According to LDA, the neutral P_Ga defect (site 3 of 3) in InGa5P6 (space group Pmm2) (24-atom cell) has a total spin moment ms of the cell of 0.000 μB and a largest local spin magnetic moment μ_spin of 0.000 μB. According to PBEsol, Hf substituting for Pt in CoPt3 (space group Pm-3m) (1 in 24) (remark: doubtful) has a total spin moment ms of the cell of 20.05 μB. At the MS-B86bl level, a neutral Rb interstitial in Rb2PdH6 (space group Fm-3m) (36-atom cell) (remark: doubtful) shows a total spin moment ms of the cell of 0.113 μB and a largest local spin magnetic moment μ_spin of 0.011 μB. According to PBEsol+D3(BJ), Sb substituting for Ge (site 5 of 5) in GeC (space group P3m1) (20% Sb) has a total spin moment ms of the cell of 1 μB and a largest local spin magnetic moment μ_spin of 0.809 μB. According to PBEsol, As substituting for Se (3-fold site) in Sr2GeSe4 (space group Ama2) (1 in 16) has a total spin moment ms of the cell of 1 μB and a largest local spin magnetic moment μ_spin of 0.348 μB. At the PBEsol level, the Bi_Ti defect in Zr3TiO8 (space group P-43m) (1 in 4) shows a total spin moment ms of the cell of 1 μB and a largest local spin magnetic moment μ_spin of 0.148 μB. According to r2SCAN, the neutral v_K defect in KCdFCl2 (space group P2_1/m) (30-atom cell) has a total spin moment ms of the cell of 1 μB and a largest local spin magnetic moment μ_spin of 0.162 μB. At the PBEsol level, the neutral Te_Sb defect (next to 2 Se and 4 Te) in a sheet of Sb2SeTe2 (20-atom cell) (remark: doubtful) shows a total spin moment ms of the cell of 0.330 μB and a largest local spin magnetic moment μ_spin of 0.077 μB. At the PBEsol+D3(BJ) level, the Tl_Cd defect (site 2 of 4) in Cd4S3Te (space group Pm) (1 in 16) shows a total spin moment ms of the cell of 0.926 μB and a largest local spin magnetic moment μ_spin of 0.172 μB. At the r2SCAN level, a neutral Zn-on-Sc antisite (4-fold site) in Sc2ZnO4 (space group R3m) (28-atom cell) shows a total spin moment ms of the cell of 1 μB and a largest local spin magnetic moment μ_spin of 0.125 μB. According to vdW-DF2, a neutral Bi vacancy in Na3Sr2CaSb2Bi (space group Amm2) (36-atom cell) (remark: doubtful: the moment doesn't fit the electron count, so bands are partly filled on this k-mesh) has a total spin moment ms of the cell of 0.891 μB and a largest local spin magnetic moment μ_spin of 0.040 μB. At the PBEsol level, a neutral Zn vacancy (site 1 of 4) in ZnO (space group R3m) (32-atom cell) (remark: doubtful: the moment doesn't fit the electron count, so bands are partly filled on this k-mesh) shows a total spin moment ms of the cell of 1.363 μB and a largest local spin magnetic moment μ_spin of 0.291 μB. At the LDA level, the Pt_Ni defect (next to 6 Au and 6 Ni) in Ni7Au2 (space group P-31m) (1 in 21) (remark: doubtful) shows a total spin moment ms of the cell of 12.18 μB. At the r2SCAN+rVV10 level, the N_O defect (6-fold site) in Ba2Lu2O5 (space group P4/mmm) (1 in 20) shows a total spin moment ms of the cell of 1 μB and a largest local spin magnetic moment μ_spin of 0.494 μB. At the r2SCAN level, a neutral Ru interstitial in Ba3CaRu2O9 (space group P63/mmc) (30-atom cell) (remark: not the ground state) shows a total spin moment ms of the cell of 8 μB and a largest local spin magnetic moment μ_spin of 1.363 μB. At the GAM level, the Si_C defect (site 1 of 3) in EuH2C2O6 (space group Amm2) (1 in 8) shows a total spin moment ms of the cell of 24 μB and a largest local spin magnetic moment μ_spin of 6.287 μB.